Simulation summary

## ZnAg2Mg3Y3 (P-62m)
DFT (r2SCAN) results
mean Bader basin volume (Y): 18.6 Å³
mean Bader basin volume (Mg): 9.8 Å³
mean Bader basin volume (Ag): 40.5 Å³
mean Bader basin volume (Zn): 42.5 Å³

## AuTi4SbN2 (P-6m2)
DFT (r2SCAN) results
mean Bader basin volume (Ti): 9.6 Å³
mean Bader basin volume (Au): 24.4 Å³
mean Bader basin volume (Sb): 24.6 Å³
mean Bader basin volume (N): 12.0 Å³

## Ir6Ni5W (Immm)
DFT (r2SCAN) results
mean Bader basin volume (W): 11.7 Å³
mean Bader basin volume (Ni): 9.7 Å³
mean Bader basin volume (Ir): 15.7 Å³

## Cu2ThGe2 (I4/mmm)
DFT (r2SCAN) results
mean Bader basin volume (Th): 22.4 Å³
mean Bader basin volume (Cu): 13.9 Å³
mean Bader basin volume (Ge): 18.8 Å³

## Al2ZnCu4V (P4/mmm)
DFT (r2SCAN) results
mean Bader basin volume (V): 11.1 Å³
mean Bader basin volume (Cu): 15.6 Å³
mean Bader basin volume (Zn): 12.4 Å³
mean Bader basin volume (Al): 8.5 Å³

## CsVO6S (Pbcm)
DFT (r2SCAN) results
mean Bader basin volume (Cs): 36.1 Å³
mean Bader basin volume (V): 7.1 Å³
mean Bader basin volume (S): 3.6 Å³
mean Bader basin volume (O): 16.7 Å³

## LaNiGeSi (Cmcm)
DFT (r2SCAN) results
mean Bader basin volume (La): 21.0 Å³
mean Bader basin volume (Ni): 14.8 Å³
mean Bader basin volume (Ge): 22.8 Å³
mean Bader basin volume (Si): 15.7 Å³

## In2PdBa8 (C2/m)
DFT (r2SCAN) results
mean Bader basin volume (Ba): 38.9 Å³
mean Bader basin volume (Pd): 51.3 Å³
mean Bader basin volume (In): 63.0 Å³